{"compound": "ZrCuSi2", "space_group": "P4/nmm", "system": "(1 0 0) surface, 7.4 Å thick layer", "method": "PBE", "remark": "doubtful: it includes the strain energy of another functional's geometry", "surface energy [J/m2]": 1.90}
{"compound": "beta-gallium oxide", "space_group": "C2/m", "system": "O-site N (site 3 of 3), 8.33% N substitution", "method": "PBEsol", "net spin moment of the cell [μB]": 1, "largest spin moment on one atom [μB]": 0.559}
{"compound": "rock-salt magnesium selenide", "system": "(0 0 1) surface, 13.6 Å thick layer", "experiment": "bulk MgSe (zinc blende, F-43m): band gap = 4.05 eV (300 K)", "method": "HSE06@PBE", "calculated band gap [eV]": 2.71}
{"compound": "MgSiO3", "space_group": "C2/m", "system": "(001) surface, 5.6 Å film", "method": "PBE", "electron affinity [eV]": 3.64}
{"compound": "Na2ClF", "space_group": "P4/mmm", "system": "(1 1 0) surface, 13.3 Å thick layer", "method": "SevenNet-0 (machine-learned potential)", "surface energy [J/m2]": 0.06}
{"compound": "Ge2N2O", "space_group": "Cmc2_1", "system": "(0 1 0) surface, 5.8 Å thick layer", "method": "HSE06@PBE", "calculated smallest direct gap [eV]": 2.720}
{"compound": "ordered Hf0.5Zr0.5Se2", "space_group": "C2/m", "system": "two-dimensional structure, layer count 1", "method": "LDA", "electron affinity [eV]": 5.40}
{"compound": "antimony selenide", "space_group": "Pnma", "system": "two-dimensional structure, layer count 1", "method": "PBE+D3(BJ)", "mean distance to the nearest neighbour [Å]": 2.710, "height between the outermost atoms [Å]": 6.187, "lattice constant a [Å]": 3.991, "lattice constant b [Å]": 9.811}